DFT results

the (010) RbAgTe surface (P-1, no. 2) was studied in r2SCAN+rVV10, where its ionization potential equals 3.99 eV. the (010) La2AlRhO6 surface (Pmc21, no. 26) was studied in r²SCAN, where its ionization potential equals 4.78 eV. Within r2SCAN+U+rVV10, the (101) copper monoxide surface (P42/mmc, no. 131) is found to have an ionization potential of 5.48 eV. When CuO (monoclinic, C2/c) is measured, the ionisation energy is 5.42 eV. Within r2SCAN+U+rVV10, the (011) AgNiF6 surface (P-1, no. 2) is found to have an ionization potential of 9.21 eV. Within r²SCAN, the (102) BiCuCl4 surface (P4122, no. 91) is found to have an ionization potential of 5.71 eV. Within r²SCAN, the (010) AlCrTa2O8 surface (Imm2, no. 44) is found to have an ionization potential of 6.52 eV. Within r²SCAN, the (013) surface of Ag2BiBrClF3 (P-1) is found to have an ionization potential of 5.80 eV. Within r²SCAN, the (111) surface of Zr3WN6 (Ia-3) is found to have an ionization potential of 5.34 eV. the (211) columbite-type nickel(II) niobate surface was studied in r2SCAN+U, where its ionization potential equals 6.82 eV. The (110) surface of La(SeO3)F (P21/c) was studied in r²SCAN, where its ionization potential equals 7.03 eV. The (001) surface of Ni7PtGa16S32 (C2/m) was studied in r2SCAN+rVV10, where its ionization potential equals 4.08 eV. the (001) CNS2F5 surface (P-1, no. 2) was studied in r2SCAN+rVV10, where its ionization potential equals 7.28 eV. Within r2SCAN+U+rVV10, the (0001) bismuth iron oxide surface (R-3, no. 148) is found to have an ionization potential of 4.40 eV. the (210) Zn4GeTe5 surface (I-4, no. 82) was studied in r2SCAN+rVV10, where its ionization potential equals 5.00 eV. Within r²SCAN, the (0001) Sc6IrO12 surface (R-3, no. 148) is found to have an ionization potential of 6.33 eV. the (0001) Sr4Cd2As2Se3 surface (P63/mmc, no. 194) was studied in r2SCAN+rVV10, where its ionization potential equals 4.41 eV. Within r²SCAN, the (10-11) surface of KScO2 (R-3m) is found to have an ionization potential of 3.02 eV. Within r²SCAN, the (0001) Al2AsS surface (P-3m1, no. 164) is found to have an ionization potential of 4.80 eV. Within r²SCAN, the (010) BeZnSi2As4 surface (Pc, no. 7) is found to have an ionization potential of 5.24 eV. Within r2SCAN+rVV10, the (11-20) BiPt2P7F24 surface (R3m, no. 160) is found to have an ionization potential of 6.97 eV. the (001) Ca2ScAlO5 surface (Pnma, no. 62) was studied in r²SCAN, where its ionization potential equals 6.13 eV. the (110) β-ferrous molybdate surface (C2/m, no. 12) was studied in r2SCAN+U+rVV10, where its ionization potential equals 5.33 eV. Within r2SCAN+rVV10, the (010) surface of CuGaTeS (Cc) is found to have an ionization potential of 5.20 eV. The (10-14) surface of RbLaSe2 (R-3m) was studied in r2SCAN+rVV10, where its ionization potential equals 4.77 eV.